First-principles data

crystal, system, functional, remark, harmonic wavenumber [cm-1]
(101)-oriented alpha-cristobalite SiO2 with 4.9 Q3 Si-OH surface sites per nm², "band of the bend of CH bonded to two C and Ru (mixed with the C-C stretch of CH bonded to two C and Ru; the 4th highest in wavenumber of 5 such; one mode per cell) at the reacting site before the step O-Ru(C5H5)* + H2O → O-Ru(OH)* + CpH (earlier: RuCp2 binds at O-H and loses Cp as CpH), 1.6 nm² cell", rev-vdW-DF2, such values missed their lab check in r2SCAN+rVV10, 963